Calculated properties

With r2SCAN with spin–orbit coupling, we obtain for Zr2MnPd9 [P4/mmm, #123] a Zr orbital moment for magnetization along the c axis of 0.003 μB, a Mn orbital moment for magnetization along the c axis of 0.014 μB, an orbital magnetic moment of zirconium with spins along the a axis of 0.002 μB and an orbital magnetic moment of manganese with spins along the a axis of 0.013 μB.
Calculations on Pb2CeMnO6 [C2/m, #12] with r2SCAN with spin–orbit coupling yield an orbital magnetic moment of manganese with spins along [0.47 0 1] of -0.026 μB and a μ_orb of Mn (spins ∥ b) of -0.025 μB.
With r2SCAN with spin–orbit coupling, we obtain for ScMnRuSi2 [I-4m2, #119] a Mn orbital moment for magnetization along the c axis of 0.033 μB, a Ru orbital moment for magnetization along the c axis of -0.009 μB and an orbital magnetic moment of manganese with spins along the a axis of 0.030 μB.
Calculations on MnVF5 [Immm, #71] with r2SCAN with spin–orbit coupling yield an orbital magnetic moment of vanadium with spins along [−0.04 1 0] of -0.037 μB.
With r2SCAN with spin–orbit coupling, we obtain for Ba2YFeO6 [Fm-3m, #225] a Fe orbital moment for magnetization along the c axis of 0.004 μB, an O orbital moment for magnetization along the c axis of 0.002 μB, an orbital magnetic moment of iron with spins along the a axis of 0.004 μB and an orbital magnetic moment of oxygen with spins along the a axis of 0.002 μB.
With r2SCAN with spin–orbit coupling, we obtain for ScZrVNi3 [R3m, #160] a Sc orbital moment for magnetization along the c axis of -0.002 μB, a Zr orbital moment for magnetization along the c axis of 0.002 μB, a Ni orbital moment for magnetization along the c axis of 0.013 μB, an orbital magnetic moment of scandium with spins along the a axis of -0.001 μB and an orbital magnetic moment of zirconium with spins along the a axis of 0.002 μB.
With r2SCAN with spin–orbit coupling, we obtain for CuMnGaSe3 [Cm, #8] an orbital magnetic moment of manganese with spins along [0.78 −0.07 1] of 0.015 μB and an orbital magnetic moment of manganese with spins along [−0.07 0 1] of 0.011 μB.
With r2SCAN with spin–orbit coupling, we obtain for ZrFe2GeC [Cmcm] a μ_orb of Fe (spins ∥ b) of 0.059 μB and an orbital magnetic moment of iron with spins along the a axis of 0.042 μB.
With r2SCAN with spin–orbit coupling, we obtain for pyrochlore Ca2Ru2O7 a Ru orbital moment for magnetization along the c axis of -0.008 μB and an orbital magnetic moment of ruthenium with spins along [110] of -0.008 μB.
Calculations on MnRh4Al5 [P4/mmm, #123] with r2SCAN with spin–orbit coupling yield a Mn orbital moment for magnetization along the c axis of 0.029 μB and an orbital magnetic moment of manganese with spins along the a axis of 0.008 μB.
With r2SCAN with spin–orbit coupling, we obtain for Ti2Co2In [Immm, #71] an orbital magnetic moment of titanium with spins along the a axis of -0.010 μB.
With r2SCAN with spin–orbit coupling, we obtain for Nb2V3Mn [R-3m, #166] an orbital magnetic moment of vanadium with spins along [−0.05 −0.09 1] of -0.004 μB.
With r2SCAN with spin–orbit coupling, we obtain for Ba3CoO5 [I4/mcm] a Co orbital moment for magnetization along the c axis of 0.042 μB and an orbital magnetic moment of cobalt with spins along the a axis of 0.037 μB.
With r2SCAN with spin–orbit coupling, we obtain for BaCrS3 [P63/mmc] a Cr orbital moment for magnetization along the c axis of -0.016 μB.
Calculations on MnNi6Rh2 [C2/m, #12] with r2SCAN with spin–orbit coupling yield a μ_orb of Mn (spins ∥ b) of 0.020 μB, a μ_orb of Rh (spins ∥ b) of 0.033 μB, an orbital magnetic moment of manganese with spins along [0.58 0 1] of 0.022 μB and an orbital magnetic moment of rhodium with spins along [0.58 0 1] of 0.034 μB.
Calculations on Na4Y3CrS8 [R-3m] with r2SCAN with spin–orbit coupling yield an orbital magnetic moment of chromium with spins along [−0.08 −0.16 1] of -0.020 μB and an orbital magnetic moment of chromium with spins along the a axis of -0.019 μB.
Calculations on Cs2CrSe2S [C2/c, #15] with r2SCAN with spin–orbit coupling yield a μ_orb of Cr (spins ∥ b) of -0.007 μB, a μ_orb of Se (spins ∥ b) of 0.010 μB, a μ_orb of S (spins ∥ b) of 0.008 μB, an orbital magnetic moment of chromium with spins along [203] of -0.013 μB, an orbital magnetic moment of selenium with spins along [203] of 0.008 μB and an orbital magnetic moment of sulfur with spins along [203] of -0.003 μB.
With r2SCAN with spin–orbit coupling, we obtain for YHfCo10 [Pmmm, #47] an orbital magnetic moment of yttrium with spins along the a axis of -0.018 μB, an orbital magnetic moment of hafnium with spins along the a axis of -0.039 μB, an Y orbital moment for magnetization along the c axis of -0.015 μB and a Hf orbital moment for magnetization along the c axis of -0.045 μB.
Calculations on CrRh6Cu [P4/mmm, #123] with r2SCAN with spin–orbit coupling yield a Cr orbital moment for magnetization along the c axis of 0.015 μB and an orbital magnetic moment of chromium with spins along the a axis of 0.022 μB.
Calculations on MnNiP [P-62m] with r2SCAN with spin–orbit coupling yield a Mn orbital moment for magnetization along the c axis of 0.008 μB and an orbital magnetic moment of manganese with spins along the a axis of 0.004 μB.
Calculations on RbFeOsO6 [P312] with r2SCAN with spin–orbit coupling yield an orbital magnetic moment of iron with spins along [1 0 0.24] of 0.009 μB, an orbital magnetic moment of osmium with spins along [1 0 0.24] of -0.003 μB, an orbital magnetic moment of iron with spins along [1 0 −3] of 0.008 μB and an orbital magnetic moment of osmium with spins along [1 0 −3] of 0.000 μB.
Calculations on Zr4Fe4Si7 [I4/mmm] with r2SCAN with spin–orbit coupling yield a Fe orbital moment for magnetization along the c axis of 0.043 μB and an orbital magnetic moment of iron with spins along the a axis of 0.051 μB.
Calculations on MnIr7 [Fm-3m] with r2SCAN with spin–orbit coupling yield an orbital magnetic moment of manganese with spins along the a axis of 0.072 μB.
Calculations on Mn2FeS4 [Imma, #74] with r2SCAN with spin–orbit coupling yield a μ_orb of Fe (spins ∥ b) of 0.043 μB and an orbital magnetic moment of iron with spins along the a axis of 0.042 μB.